HSE06 gives a two-dimensional (2D) nanosheet of ZrSnS4 (keeping the ZrSnSe4 lattice) a calculated Eg of 1.26 eV.